Simulation summary

SnZrBa2O6 (Fm-3m, #225) by G₀W₀@r²SCAN → calculated excess of the least direct gap over the band gap by G0W0, before the exciton 0.06 eV
KLi2BO3 (Pnma) by G₀W₀@r²SCAN → calculated excess of the least direct gap over the band gap by G0W0, before the exciton 0.00 eV
MoO3 (Pm) by G₀W₀@r²SCAN → calculated excess of the least direct gap over the band gap by G0W0, before the exciton 1.10 eV
RbNa2BO3 (Pmmn) by G₀W₀@r²SCAN → calculated excess of the least direct gap over the band gap by G0W0, before the exciton 0.29 eV
berlinite (AlPO4) (P3121) by G₀W₀@r²SCAN → calculated excess of the least direct gap over the band gap by G0W0, before the exciton 0.09 eV
Na2CsBO3 (Pmmn, #59) by G₀W₀@r²SCAN → calculated excess of the least direct gap over the band gap by G0W0, before the exciton 0.08 eV
Sr2Cs3Cl7 (I4/mmm, #139) by G₀W₀@r²SCAN → calculated excess of the least direct gap over the band gap by G0W0, before the exciton 0.12 eV
Rb2O2 (Immm) by G₀W₀@r²SCAN → calculated excess of the least direct gap over the band gap by G0W0, before the exciton 0.05 eV
Ba2HfZrO6 (Fm-3m) by G₀W₀@r²SCAN → calculated excess of the least direct gap over the band gap by G0W0, before the exciton 0.00 eV
SrTiP2O8 (C2/m, #12) by G₀W₀@r²SCAN → calculated excess of the least direct gap over the band gap by G0W0, before the exciton 0.02 eV
SnRb4Cl6 (R-3c, #167) by G₀W₀@r²SCAN → calculated excess of the least direct gap over the band gap by G0W0, before the exciton 0.10 eV
cesium hexachlorotantalate(V) (C2/c, #15) by G₀W₀@r²SCAN → calculated excess of the least direct gap over the band gap by G0W0, before the exciton 0.00 eV